First-principles data

LiC2Se2 (C2/m)
functional: HSE06
density: 2.892 g/cm³
mean distance to the nearest neighbour: 1.825 Å
lattice constant a: 7.700 Å
lattice constant b: 11.46 Å
lattice constant c: 5.027 Å
mean distance from the Se site to its first shell of neighbours: 1.799 Å

KRbLaYTe4 (P2/m), +0.8% biaxial strain in the (001) plane
functional: PBEsol
volume: 37.4 Å³ per atom

Te4As3PSe2 (Cm)
functional: r2SCAN+D3(BJ)
volume: 26.1 Å³ per atom

PbGe3 (R-3m)
functional: LDA
volume: 25.5 Å³ per atom

Ba2MoO4 (I4/mmm)
functional: AM05
density of states within about 0.2 eV of the Fermi level: 0.392 states/eV per atom

Ir2RhAg (Pmm2)
functional: r2SCAN
electron-phonon coupling constant λ: 0.372
electrons' mean free path at 300 K: 5.636 nm

MgPbSeS (P1)
functional: LDA
mean electron mass: 0.32 electron masses

CdTiSeO6 (P312), on the lattice of CdTiTeO6
functional: B3LYP
lowest optical phonon at the zone centre (negative if imaginary): 74.36 cm⁻¹

SrCo2Sn2 (I4/mmm)
functional: SevenNet-0 (machine-learned potential)
remark: doubtful: it relaxed to a cell whose proportions differ from the given one's by over 8%
volume: 21.4 Å³ per atom

CdI2-type SiS2, +3% biaxial strain in the (0001) plane, other dimensions held
functional: DSH
theoretical band gap: 2.66 eV

Cd2HgZnS3Se (Pm)
functional: r2SCAN
volume: 24.8 Å³ per atom

Ta2WNi (P4/mmm)
functional: LDA
remark: without LO-TO splitting
top optical phonon: 203 cm⁻¹